[r²SCAN] Ca2SnGe2 [P4/mbm]: incompressibility = 50 GPa
[r²SCAN] Ag2P3 [C2/m]: G = 20.9 GPa, Young's modulus E = 57.4 GPa, Poisson's ratio (μ) = 0.37, calculated density = 5.24 g/cm3, inverse volume compressibility = 70.8 GPa, universal anisotropy factor A_U = 7.0 [experiment: Ag2P3 (phase not stated): density 4.63 g/cm³ (293 K)]